According to r²SCAN, monoclinic BrClPb<sub>3</sub>S<sub>2</sub> in Cm, monoclinic (remark: without LO-TO splitting) has a highest zone-center phonon frequency of 239 cm-1.

According to HSE12+SOC, Ti3MoN2 in Imma has a volume of 12 Å³/atom.

According to SOGGA11-X, tetragonal Hg<sub>2</sub>STe in P-4m2, tetragonal (biaxially strained by +3% in the (001) plane) has an energy relative to the unstrained cell of 8.421 meV/atom and a mean in-plane stress, positive in tension of 1.629 GPa.

At the PBEsol level, Sc2Ta3TiFe6 in I4mm shows a net magnetic moment of 0.1 μB/atom.

At the HSE06 level, CaZnAsN in P4/nmm (on the lattice of CaNiAsN) shows a theoretical band gap of 0.0 eV.

According to r²SCAN, monoclinic CdN<sub>6</sub> in C2, monoclinic (+2.4% [100] uniaxial strain) (remark: without LO-TO splitting) has a highest zone-center phonon frequency of 2185 cm-1.

According to HISS, rhombohedral Al<sub>4</sub>CuIr<sub>2</sub> in R-3m, rhombohedral ([1-100]–[11-20] shear strain: +0.75%) has a theoretical band gap of 0.0 eV.

At the rev-vdW-DF2 level, Ti2ZrC in C2/m shows a formation energy of -0.5 eV/atom.

At the PBEsol level, VPd6In in P4/mmm (remark: without LO-TO splitting) shows a highest zone-center phonon frequency of 232 cm-1.

At the PBEsol level, Y4Te3SeF4 in Cm (remark: doubtful) shows a mean electronic relative permittivity of 7.626 and a long-wavelength refractive index (mean over directions) of 2.762.

According to PBEsol, monoclinic Al<sub>6</sub>As<sub>5</sub>Sb in Cm, monoclinic (lattice fixed to that of Ga<sub>6</sub>SbAs<sub>5</sub>) (remark: without LO-TO splitting) has a highest zone-center phonon frequency of 410 cm-1.

At the r²SCAN+D3(BJ)-ATM level, tetragonal Cu<sub>2</sub>I<sub>4</sub>Zn in I-42m, tetragonal (+2% [100] uniaxial strain) shows a volume of 31 Å³/atom.

According to TM, tetragonal Co<sub>3</sub>Fe<sub>2</sub>Mn in P4/mmm, tetragonal (biaxially strained by -2.4% in the (110) plane) has a net magnetic moment of 2.3 μB/atom.

According to r²SCAN+SOC, NbPt2 in Immm (-1.6% biaxial strain in the (001) plane) has a density of states within about 0.2 eV of the Fermi level of 0.487 states/eV per atom, a mean Fermi velocity of 6.476 10⁵ m/s, an energy relative to the unstrained cell of 12.81 meV/atom and a mean in-plane stress, positive in tension of -8.270 GPa.

At the MGGAC level, rhombohedral As<sub>2</sub>BaTl<sub>2</sub> in R-3m, rhombohedral shows a density of states within about 0.2 eV of the Fermi level of 0.014 states/eV per atom.

At the r²SCAN level, trigonal AlAsInP in P3m1, trigonal (-1.5% [1-100] uniaxial strain) shows an energy relative to the unstrained cell of 1.790 meV/atom and a uniaxial stress, positive in tension of -1.563 GPa.